Calculated properties

Q: What does r²SCAN give for Au diffusing by the vacancy mechanism in cubic RuTi (space group Pm-3m) (on Ru's site, paired with a vacancy of Ru)?
A: The Bader atomic charge of gold in the transition-state configuration is -1.63 e, the Au magnetic moment at the saddle point is 0 μ_B, the relaxation volume at the saddle point is 5.5 Å3, the nearest gold-titanium distance at the transition state is 2.69 angstrom and the nearest gold-ruthenium distance at the transition state is 3.02 angstrom.

Task: estimate the r²SCAN result for Au_i in amorphous Al2O3 (charge -1, mean over cells' lowest sites) (remark: a learned potential made the glass).
Answer: Bader charge on the Au atom -0.81 e and N↑ − N↓ 0.0 μ_B

Task: estimate the r²SCAN result for Au_i in amorphous Ru80P20 (relaxed from the largest voids, mean over sites) (remark: a learned potential made the glass).
Answer: Bader charge of Au at its equilibrium site -0.35 e, Bader volume of Au at its equilibrium site 17.1 Å3, μ(Au) at the equilibrium site 0 μ_B and relaxed NN distance around Au 2.50 angstrom